{"compound": "LiHoSn", "space_group": "P63mc, No. 186", "method": "r2SCAN meta-GGA", "density of states at the Fermi level with spin-orbit coupling [per eV per atom]": 0.18}